Simulation summary

Within r²SCAN ΔSCF on r²SCAN+rVV10 geometries, a C atom (bonded to 3 H and C; one of 3 alike) of intact adsorbed AlEt3 on (101) face of alpha-cristobalite SiO2 with 2.4 O-bound trimethylsilyl groups and 2.4 OH groups per square nanometre (coverage 0.61 per nm²) (remark: its lab check passed, but had no case like this; one of several forms of this termination) is found to have a C 1s BE (vs. E_vac of the adsorbate-free surface, one-point calibration to experiment) of 288.92 eV.